DFT results

With rev-vdW-DF2, we obtain for the Langmuir–Hinshelwood step cyclo[C(CH(CH₃)₂)CH(O)CHC(CH₂)CHCH](a) + O(a) → cyclo[C(C(CH₃)₂)CH(O)CHC(CH₂)CHCH](a) + OH(a) over Ru(0001) (remark: this method missed its lab check) a barrier height from the separately adsorbed reactants of 1.66 eV.

With RPBE//rev-vdW-DF2, we obtain for the CH₃C(CH)N* + O* → CH₂C(CH)N* + OH* step on the (111) surface of Mo a barrier height from the separately adsorbed reactants of 1.12 eV.

With optB88-vdW//rev-vdW-DF2, we obtain for the CH₂CH* + O* → CH₂C* + OH* step on the (111) surface of Rh (remark: the same calculation in rev-vdW-DF2 missed its lab check) a barrier height from the separately adsorbed reactants of 1.16 eV.

With r2SCAN+rVV10//rev-vdW-DF2, we obtain for the CH₃CH₂OH* + F* → CH₃CH₂O* + HF* step on the (111) surface of Ir (remark: the same calculation in rev-vdW-DF2 missed its lab check; a lower minimum lies just before the saddle; the top lies below the separated reactants or products) a barrier height from the separately adsorbed reactants of 0.24 eV.